DFT-r2SCAN run on orthorhombic ZrRh8Sb2 (001) surface (Immm, #71), 6.1 Å film finished: E_surf = 1.79 J/m^2
DFT (LDA) run on orthorhombic C3N (Cmmm, #65), neutral carbon vacancy defect (site 1 of 2), 32-atom cell, C-rich (remark: doubtful: it includes the strain energy of another functional's geometry) finished: E_f = 8.41 eV
HSE03 run on rhombohedral TlAsTe2 (11-20) surface (R3m, #160), 10.4 Å film finished: EA = 3.62 eV
DFT-PBEsol run on Ni5AlSe2, two-dimensional structure finished: density of states N(E) averaged over approximately E_F ± 0.4 eV = 0.506 states/eV per atom
MGGAC run on Cs6Tl3Ti3Br16Cl2 (I4mm), far pair finished: M_tot per cell = 2.999 μ_B, maximum spin magnetic moment on a single atom = 0.937 μ_B
HISS run on monoclinic Hf2TaSe3Te3 (Cm, #8) finished: density of states N(E) averaged over approximately E_F ± 0.2 eV = 0.272 states/eV per atom
DFT-r2SCAN run on tetragonal MgHgSn2P4 (I-4, #82), selenium replacing phosphorus, 1 in 16 finished: length of lattice vector a = 5.932 Å, c-axis lattice parameter = 11.65 Å, mean dopant–neighbour distance over the 4 closest atoms = 2.727 Å, ΔV_atom/V_atom = 1.610 %
r2SCAN-L run on tetragonal BaGa4 (I4/mmm, #139) (remark: doubtful) finished: density of states N(E) averaged over approximately E_F ± 0.4 eV = 0.259 states/eV per atom
WC run on tetragonal MgYAu2 (110) surface (P4/mmm, #123), 4.8 Å film (remark: doubtful) finished: density of states N(E) averaged over approximately E_F ± 0.2 eV = 0.815 states/eV per atom
DFT-HSE06 run on Ag3Cu (P-6m2), (11-20) surface, 4.2 Å film finished: density of states N(E) averaged over approximately E_F ± 0.2 eV = 0.238 states/eV per atom
rMS-RPBEl run on D019 MoCo3, tantalum replacing cobalt, 1 in 18 finished: density of states N(E) averaged over approximately E_F ± 0.4 eV = 0.806 states/eV per atom, degree of spin polarisation around E_F = 9.05 %, maximum spin magnetic moment on a single atom = 0.895 μ_B
DFT-HSE06 run on trigonal Cd2Zn4S3Se3 (P3m1, #156), neutral sulfur vacancy defect (site 3 of 3), 48-atom cell finished: calculated largest E_g near the Fermi energy = 1.904 eV, calculated energy separation between the highest filled and lowest empty states = 1.904 eV